Computed values

crystal  space group  functional  magnetization M [μ_B/atom]
TiAg  Pm-3m, cubic  AM05+SOC  0.47
FeCo<sub>4</sub>Ni  P3m1, trigonal  TASK  1.81